Q: What does r2SCAN meta-GGA give for an ordered alloy with B on 1 of 16 Ge sites in Ge (Fd-3m) (neutral Ge15B cell of symmetry F-43m, in tension along [111], other stresses relaxed) (remark: on a coarse k-mesh that may miss the band edges)?
A: The band gap at the r2SCAN peak stress (highest occupied to lowest unoccupied level, zero if the solute adds carriers) is 0.00 eV.